First-principles data

- AgAu$_{4}$ [No. 87], (231) face: DFT (r2SCAN) work function φ 4.8 eV
- β-molybdenum digermanide [No. 139], (110) face: DFT (r2SCAN) work function φ 4.2 eV